Simulation summary

| crystal | symmetry | system | experiment | method | remark | result |
|---|---|---|---|---|---|---|
| Sr3Bi2 | R-3c, #167 | - | - | HSE06 | - | theoretical band gap Eg 1.10 eV |
| rhombohedral perovskite LaCuO3 | - | -1% axial strain in the [0001] direction | - | r2SCAN | - | average lateral strain 0.326 % |
| Sc4RuFe | I422, #97 | pressurized to 4 GPa | - | HSE06 | - | DOS within ~0.2 eV of EF 0.494 states/eV per atom; modulus of rigidity (Hill average) 27.49 GPa; polycrystalline Young's modulus (Hill) 76.16 GPa; elastic stiffness constant C11 180.6 GPa; elastic stiffness constant C12 100.5 GPa; elastic stiffness constant C13 54.62 GPa |
| Al2SSe2 | P-3m1 | - | - | TM | - | theoretical lowest direct band-gap energy E_dir 1.470 eV |
| Y2Pt4ZnIn3 | P-4m2, #115 | - | - | r2SCAN | - | 589 nm reflectivity 56.62 %; refractive index n (λ = 589 nm) 2.009; optical constant k at λ = 589 nm 3.077; refractive index n (λ = 193 nm) 1.227; optical constant k at λ = 193 nm 1.720 |
| Tl3SbBr6 | Fm-3m, #225 | - | - | LDA (VWN) | - | conduction-band effective mass 0.16 m_0 |
| wurtzite BeO | P63mc | - | a = 2.68, c = 4.37 Å (wurtzite), density = 3 g/cm³ (alpha, hexagonal) | HSE06 | - | cell parameter a 2.688 Å; lattice constant c 4.363 Å; ρ 3.043 g/cm^3; mean nearest-neighbor separation 1.641 Å; distance from beryllium to the closest atom in its first coordination shell 1.641 Å; maximum distance from Be to its first-shell neighbors 1.649 Å |
| BaCu3O4 | Cmmm, #65 | uniaxial ε_[100] = -2.25%, ε⊥ = 0 | - | r2SCAN | doubtful: the run may have ended in a false, metastable or unconverged electronic or spin state | DOS within ~0.2 eV of EF 0.365 states/eV per atom; highest spin magnetic moment among all atomic sites 0.011 Bohr magnetons; elastic strain energy 47.58 meV/atom; uniaxial normal stress (compression negative) -5.016 GPa |
| CsCuC2 | P4_2/mmc, #131 | - | - | PET-OMat-S+D3(BJ) (machine-learned potential) | - | volume 27.3 Å3/atom |
| CuScSeTe | R3m, #160 | same cell size and shape as CuGaSeTe | - | MN12-L | doubtful | mean Fermi speed 1.789 10⁵ m/s |
| Ru9Al | P-6m2, #187 | under biaxial strain of -1.5% in the (11-20) plane | - | PET-OMat-S (machine-learned potential) | - | elastic strain energy 11.29 meV/atom; average in-plane stress (tensile positive) -8.857 GPa |
| NbW2O6 | P42/mnm | - | - | mBEEF | - | theoretical band gap Eg 0.00 eV |
| Ni2AuZn | P4/mmm, #123 | - | - | PET-OMat-S (machine-learned potential) | - | bulk modulus 154 GPa |
| ZrWCrC | P-6m2, #187 | - | - | BEEF-vdW | - | heat of formation 0.05 eV/atom |
| MnPd5Sb | P4/mmm, #123 | - | - | PBEsol | - | heat of formation -0.31 eV/atom |
| TlGaF6 | R-3 | +1.5% biaxial strain in the (0001) plane | - | HSE06 | - | theoretical band gap Eg 4.90 eV |